Computed values

crystal, space group, system, experimental value, method, result
NaMnAs, P4/nmm, -, -, r²SCANh, calculated energy band gap 1.72 eV
tetragonal KTl2PdCl5, P4/mmm, no spin, -, r²SCAN+rVV10, volume 28.5 Å^3/atom
tetragonal Tl2MnSnSe4, I-42m, -, -, r²SCAN+rVV10, formation energy -0.60 eV/atom
orthorhombic HfONH, Pnma, "gap: HSE06, wavelength: 589, thickness: 500", -, "r²SCAN+D4 with independent particles and HSE06's gap, at long wavelengths", independent-particle refractive index in the long-wavelength limit 2.20; zero-frequency birefringence at the independent-particle level 0.067
InTe, I4/mcm, -, "InTe (tetragonal, I4/mcm): density = 6.29 g/cm³", r2SCAN, density 6.38 g/cm³; decomposition energy (negative if stable) 345 meV atom⁻¹; cohesive energy of the solid 2.47 eV/atom; N(EF) 0.29 per eV per atom
hexagonal Ni6Si2As, P-62m, -, -, PBE, formation energy -0.42 eV/atom
hexagonal SrRh3Be2, P6/mmm, -, -, r2SCAN, density 7.79 g/cm³; decomposition energy (negative if stable) 34 meV atom⁻¹; cohesive energy of the solid 4.75 eV/atom; N(EF) 0.42 per eV per atom
monoclinic IrSi3P3, Cm, -, -, r2SCAN, formation energy -0.53 eV/atom
orthorhombic RbCu3O4, Cmmm, -, -, r²SCAN+rVV10, largest site-resolved magnetic moment 0.30 Bohr magnetons; μ0M 0.00 T; magnitude of the spin polarisation P at the Fermi energy 0.0 %
cadmium dolomite (Mg0.5Cd0.5CO3), -, -, -, HSE06, calculated energy band gap 5.70 eV
BaHg, Pm-3m, -, -, r2SCAN, formation energy -0.59 eV/atom
PbPtF4, I4/mcm, -, -, r2SCAN, magnetization M 0.00 Bohr magnetons per atom